First-principles data

* Mn(NH2SO3)2·4H2O (No. 14): r2SCAN+U+rVV10 ΔE_hull 60 meV/atom, theoretical density 2.22 g/cm³
* Ho3NSe3 (No. 15): r²SCAN CBM effective mass 0.54 m_0
* SrHAsO4 (No. 13): r²SCAN ΔE_hull 19 meV/atom, E_coh per atom 4.63 eV/atom, theoretical density 4.32 g/cm³; vs experiment: SrHAsO4 (phase not stated): density 4.035 g/cm³
* NiSbP (P213): r²SCAN 3p-projected electron count per P site in the occupied bands 3.7, P 3p-band center vs. EF (occupied states) -3.59 eV
* C14H24N6Rb2 (P-1): r2SCAN+rVV10 nearest-neighbour N–H distance 1.02 angstrom, nearest-neighbour C–H distance 1.08 angstrom, nearest-neighbour C–N distance 1.33 angstrom, first-neighbor distance r(C–C) 1.37 angstrom, nearest-neighbour Rb–N distance 2.91 angstrom
* Ag2ZrSn (No. 123): r²SCAN E_f -0.20 eV/atom
* C10H20O2Si (P-1): r2SCAN+rVV10 elastic stiffness C45 0.4 GPa, elastic stiffness C46 0.9 GPa, elastic stiffness C56 -0.8 GPa
* Ca2LuRuO6 (No. 14): r2SCAN shifted to the HSE06 gap static refractive index n(0) 2.27, electronic contribution to the dielectric constant 5.13, refractive index at 589 nm 2.42, zero-frequency electronic birefringence Δn(0) 0.030, refractive-index anisotropy at 589 nm 0.059, direct absorption onset at α = 1 μm⁻¹ 2.88 eV
* La4ZnGeO (No. 63): r²SCAN 4s-projected electron count per Ge site in the occupied bands 1.4, Ge 4s-band center vs. EF (occupied states) -7.87 eV, 4p-projected electron count per Ge site in the occupied bands 3.1, Ge 4p-band center vs. EF (occupied states) -1.73 eV, 2p-projected electron count per O site in the occupied bands 4.7, O 2p-band center vs. EF (occupied states) -5.42 eV
* Na3Pr2TmSe6 (No. 12): r2SCAN+rVV10 shifted to the HSE06 gap n(589 nm, E ⊥ ab) 2.43, refractive index along the b axis at 589 nm 2.62, refractive index na at 589 nm 2.62
* ThZn4 (No. 139): r²SCAN mean ε2 over 800–2500 nm (interband only, no Drude term) 30
* CsHgBr2F (No. 11): r2SCAN + SOC magnitude of the valence-band spin splitting 0.00 meV, k-linear spin-splitting coefficient of the valence band 0.00 eV Å, conduction band spin-splitting energy 0.00 meV, conduction-band spin-splitting constant α 0.00 eV Å